Within SevenNet-l3i5 (machine-learned potential), SnCdCu2Te4 (space group Ama2) is found to have a modulus of rigidity (Hill average) of 14.08 GPa, an isotropic Young's modulus in the Voigt–Reuss–Hill (VRH) scheme of 37.97 GPa, a νH of 0.348, a longitudinal wave velocity of the polycrystalline aggregate of 3.224 km/s, a polycrystalline transverse sound velocity of 1.555 km/s and a θD from the mean sound velocity of 165.7 K.
Al2Rh3Ni3 (space group Pmmm) was studied in MACE-MPA-0 (machine-learned potential), where its modulus of rigidity (Hill average) equals 58.54 GPa, its isotropic Young's modulus in the Voigt–Reuss–Hill (VRH) scheme equals 159.7 GPa, its νH equals 0.364, its longitudinal wave velocity of the polycrystalline aggregate equals 5.566 km/s, its polycrystalline transverse sound velocity equals 2.576 km/s and its θD from the mean sound velocity equals 370.5 K.
Within SevenNet-l3i5 (machine-learned potential), ThNa2F6 (space group Immm) is found to have a modulus of rigidity (Hill average) of 20.71 GPa, an isotropic Young's modulus in the Voigt–Reuss–Hill (VRH) scheme of 53.27 GPa, a νH of 0.286, a longitudinal wave velocity of the polycrystalline aggregate of 3.796 km/s, a polycrystalline transverse sound velocity of 2.079 km/s and a θD from the mean sound velocity of 279.2 K.
Within WC, CdZrN2 (space group I41/amd) is found to have a modulus of rigidity (Hill average) of 88.19 GPa, an isotropic Young's modulus in the Voigt–Reuss–Hill (VRH) scheme of 229.0 GPa, an elastic stiffness constant C11 of 339.1 GPa, an elastic stiffness constant C12 of 169.2 GPa and an elastic stiffness constant C13 of 132.8 GPa.
Bi2VZr3Hf3 (space group P-62m) was studied in PET-OMat-S (machine-learned potential), where its modulus of rigidity (Hill average) equals 42.72 GPa, its isotropic Young's modulus in the Voigt–Reuss–Hill (VRH) scheme equals 111.4 GPa, its elastic stiffness constant C11 equals 148.5 GPa, its elastic stiffness constant C12 equals 81.59 GPa, its elastic stiffness constant C13 equals 68.05 GPa and its elastic stiffness constant C33 equals 127.8 GPa.
Within MACE-MPA-0 (machine-learned potential), GaIn2P2As (space group Cm) is found to have a modulus of rigidity (Hill average) of 29.15 GPa, an isotropic Young's modulus in the Voigt–Reuss–Hill (VRH) scheme of 76.16 GPa, a νH of 0.306, a theoretical Vickers hardness (Hv, empirical model) of 4.402 GPa, a longitudinal wave velocity of the polycrystalline aggregate of 4.702 km/s and a polycrystalline transverse sound velocity of 2.485 km/s.
ordered In0.2Al0.8Sb0.8As0.2 (space group I-4) was studied in PET-OMAD-S+D3(BJ) (machine-learned potential), where its modulus of rigidity (Hill average) equals 26.82 GPa, its isotropic Young's modulus in the Voigt–Reuss–Hill (VRH) scheme equals 69.40 GPa, its elastic stiffness constant C11 equals 85.61 GPa, its elastic stiffness constant C12 equals 38.01 GPa, its elastic stiffness constant C13 equals 44.51 GPa and its elastic stiffness constant C33 equals 80.16 GPa.
Within MACE-MPA-0 (machine-learned potential), RuTaN (space group P4/nmm) (remark: doubtful: it relaxed to a cell whose proportions differ from the given one's by over 8%) is found to have a modulus of rigidity (Hill average) of 78.86 GPa, an isotropic Young's modulus in the Voigt–Reuss–Hill (VRH) scheme of 214.6 GPa, an elastic stiffness constant C11 of 479.3 GPa, an elastic stiffness constant C12 of 247.8 GPa, an elastic stiffness constant C13 of 175.7 GPa and an elastic stiffness constant C33 of 277.9 GPa.